Computed values

Calculations on Ge3Sn2SiN8 in Pm with PBE+D2 (remark: doubtful: it includes the strain energy of another functional's geometry) yield a ΔE_mix vs. Pm Ge3Si3N8 and Pm Ge3Sn3N8 of 14.82 meV/atom.